DFT results

Task: estimate the r2SCAN+rVV10 result for monoclinic (H₃O)Ag(HSO₄)₂ (P2₁/c, No. 14).
Answer: gap slope with pressure 45.0 meV/GPa, calculated gap slope with log volume -1.40 eV, calculated least direct gap slope with log volume -1.35 eV and hydrostatic bulk modulus 31.0 GPa

Q: What does DFT-r2SCAN give for orthorhombic BiScO₃ (Pcca, No. 54)?
A: The gap slope with pressure is -13.0 meV/GPa, the calculated gap slope with log volume is 0.68 eV, the calculated least direct gap slope with log volume is 0.68 eV and the hydrostatic bulk modulus is 52.7 GPa.

Task: estimate the DFT-r2SCAN result for tetragonal Ag₅ScF₈ (I4̄, No. 82).
Answer: gap slope with pressure -4.2 meV/GPa, calculated gap slope with log volume 0.34 eV, calculated least direct gap slope with log volume 0.47 eV and hydrostatic bulk modulus 81.4 GPa

Q: What does DFT-r2SCAN give for triclinic Sr₂As₆O₁₁ (P1, No. 1)?
A: The gap slope with pressure is -90.9 meV/GPa, the calculated gap slope with log volume is 2.74 eV, the calculated least direct gap slope with log volume is 1.83 eV and the hydrostatic bulk modulus is 30.2 GPa.